Calculated properties

Compound  Symmetry  Theory  Remark  Result  experiment
film of Ca3Ti2O7(100) [Cmc2_1] on CaO2(001) [I4/mmm]  -  r2SCAN+rVV10  -  W_sep 0.606 J/m2; minimum atom–atom distance between film and substrate 2.31 angstrom; interface dipole potential -0.451 eV  -
Ba2HfO6Ti  P4mm, #99  r2SCAN+rVV10  -  Wad on Ag(111) (r²SCAN+rVV10) 0.84 J/m2; r2SCAN+rVV10 wetting ratio with Ag(111) 0.36  -
MoN4Ti3(100) surface  Pm-3m, #221  r²SCAN  -  γ_surf 1.34 J/m2  -
monolayer ZrSe3 stacked on monolayer MoSe2  -  r2SCAN+rVV10 with HSE06 band edges  this method failed a lab check: barrier for holes  valence-band edge of MoSe2 above that of ZrSe3 0.197 eV  -
amorphous Sr0.8Mg0.2O1 on GaN  -  dielectric-dependent PBE0  a learned potential made the glass  theoretical band gap of the dielectric 4.58 eV  -
film of LaScO3(100) [Pnma] on SnO2(100) [P4_2/mnm]  -  r2SCAN+rVV10  -  W_sep 2.22 J/m2; minimum atom–atom distance between film and substrate 2.02 angstrom; interface dipole potential -1.58 eV  -
PtTeSe on Mo0.75W0.25Se2  -  r2SCAN+rVV10 with HSE06 band edges  this method failed a lab check: barrier for holes  valence-band edge of Mo0.75W0.25Se2 above that of PtTeSe 0.0809 eV  -
LiI(100) [Fm-3m] on Si(100) [Fd-3m]  -  r2SCAN+rVV10 with HSE06 band edges  -  valence-band edge of LiI above that of Si -2.10 eV; conduction-band edge of LiI above that of Si 1.75 eV  -
film of Sn(110) [I4_1/amd] on TiAl(110) [P4/mmm]  -  r2SCAN+rVV10  -  W_sep 2.03 J/m2; minimum atom–atom distance between film and substrate 2.78 angstrom; contact potential difference (CPD) 0.362 eV  -
R3m GeTe(11-20) on Ia-3 Gd2O3(110)  -  r2SCAN+rVV10 with HSE06 band edges  4f levels left out  valence-band edge of GeTe above that of Gd2O3 3.22 eV; conduction-band edge of GeTe above that of Gd2O3 -1.47 eV  -
Th3Ge2  P4/mbm  r²SCAN  -  density 10.48 g/cc; decomposition energy (negative if stable) -2 meV atom⁻¹; E_coh per atom 5.86 eV per atom; DOS(EF) 0.82 per eV per atom  density = 10.48 g/cm³ (tetragonal)
InS2Tl  R-3m, #166  r²SCAN  -  formation enthalpy -0.70 eV per atom  -
Fm-3m Cu(100) on P63/mmc CuAlO2(10-10)  -  r2SCAN+rVV10 with HSE06 band edges  this method failed a lab check: a barrier's change between two metals on one substrate  electron barrier height 1.26 eV; hole barrier height 2.24 eV  -
film of HfSe3(001) [P2_1/m] on Ca2Al2O5(010) [Ima2]  -  r2SCAN+rVV10  -  W_sep 0.409 J/m2; minimum atom–atom distance between film and substrate 2.88 angstrom; interface dipole potential -0.474 eV  -
P212121 As2O5(110) on P4/nbm BaAl2Te4(100), fit 2  -  r2SCAN+rVV10 with HSE06 band edges  -  valence-band edge of As2O5 above that of BaAl2Te4 -2.24 eV; conduction-band edge of As2O5 above that of BaAl2Te4 -0.459 eV  -
Al2As4Sr3  C2/c, #15  r2SCAN+rVV10  -  density 4.27 g/cc; decomposition energy (negative if stable) -42 meV atom⁻¹; E_coh per atom 4.01 eV per atom  density = 4.259 g/cm³ (monoclinic, 200 K, from X-ray cell)